thallium lead bromide Tl4PbBr6 (R-3c); r²SCAN+rVV10; volume 34.2 Å³/atom